{"formula": "RbAgCeF6", "sg": "P312", "xc": "r2SCAN meta-GGA", "nearest-neighbour Ce–F distance [Å]": 2.17, "nearest-neighbour Ag–F distance [Å]": 2.46, "nearest-neighbour Rb–F distance [Å]": 2.83}
{"formula": "CuAu₁₂Al₆", "sg": "R3̄, rhombohedral", "xc": "r2SCAN meta-GGA", "nearest-neighbour Au–Al distance [Å]": 2.55, "nearest-neighbour Cu–Au distance [Å]": 2.80}